Simulation summary

Calculations on NbTaK2O6 in Fm-3m, no. 225 with DFT (PBE) yield a ΔH_f of -2.61 eV atom⁻¹.
Calculations on GeSiS2Se2 in C2, no. 5 with PW91 yield a calculated bandgap of 1.56 eV.
With HSE06@PBE, we obtain for SiGeN2F2 in Cmmm a calculated bandgap of 2.76 eV.
Calculations on Sn2PbBaO6 in Amm2, no. 38 with MACE-MPA-0 (machine-learned potential) (remark: without LO-TO splitting) yield a highest optical phonon frequency at Γ of 631 cm⁻¹.
Calculations on AlInSbAs in Pmm2, no. 25 with PET-MAD-S 1.6 (machine-learned potential) yield a lowest zone-center optical phonon frequency (negative if imaginary) of 58.31 cm⁻¹.
Calculations on Nb4Ta2S15 in Cm, no. 8 with DFT (PBEsol) (remark: doubtful: the gap is so narrow that the bands may be inverted) yield a directionally averaged hole effective mass (harmonic mean) of 2.094 m_e.
With MACE-MPA-0 (machine-learned potential), we obtain for HfTiS4 in Cmmm a ΔH_f of -1.30 eV atom⁻¹.
With DFT (r2SCAN), we obtain for NbTi2Ge6 in C222, no. 21 (-3% biaxial strain in the (010) plane, other dimensions held) a mean nearest-neighbour (NN) spacing of 2.593 angstrom, a minimum distance from Ge to its nearest neighbors of 2.584 angstrom and a distance from Ge to its farthest first-shell neighbor of 2.857 angstrom.
With PBE+D3(BJ), we obtain for Al2B2N3As in R3m, no. 160 (at 2 GPa) a V/N of 10.0 Å^3/atom.
Calculations on TiNiGe2 in Pmn21 (-0.75% uniaxial strain along [100]) with DFT (PBEsol) yield a calculated bandgap of 0.00 eV.
Calculations on a free-standing 2D crystal of ZrSSe with HSEsol yield a calculated direct gap E_g,dir of 1.928 eV.
Calculations on LuPrSn6 in P4/mmm (+1.6% biaxial strain in the (001) plane) with DFT (r2SCAN) yield an average DOS within approximately ±0.2 eV of the Fermi level of 0.716 states/eV per atom, an electron spin polarization in an energy window around E_F of 37.62 % and a largest on-site spin moment of 2.194 Bohr magnetons.
With hybrid DFT (HSE06), we obtain for rhombohedral AlBiO3 (at 5 GPa) a calculated bandgap of 3.94 eV.
Calculations on Cd2Zn2S3Se in P3m1 (+1.5% biaxial strain in the (0001) plane) with DFT (PBEsol) yield a calculated direct gap E_g,dir of 1.112 eV.
Calculations on ordered InP0.75As0.25 in Amm2, no. 38 with MACE-MPA-0+D3(BJ) (machine-learned potential) yield a Debye temperature (elastic) of 257.1 K.
With PBE+D3(BJ), we obtain for ordered TiSe0.5Te1.5 in P3m1, no. 156 an elastic constant C44 of 8.19 GPa and a Poisson's ratio (Voigt–Reuss–Hill average) of 0.346.